First-principles data

1. hexagonal Mg2STe (P-6m2, #187): DFT-PBE calculated density 3.885 g/cm3, mean nearest-neighbour distance 2.777 angstrom, lattice parameter a 3.943 angstrom, unit-cell edge length c 6.611 angstrom, average distance from the Mg site to its 7 nearest neighbors 2.848 angstrom
2. Mo6GaAs (Pm-3), -1% biaxial strain in the (001) plane: DFT-PBE calculated density 9.928 g/cm3, mean nearest-neighbour distance 2.537 angstrom, shortest center-to-vertex distance in the Mo coordination polyhedron 2.452 angstrom, longest Mo bond length in the first coordination shell 3.043 angstrom, (001) out-of-plane strain 0.725 %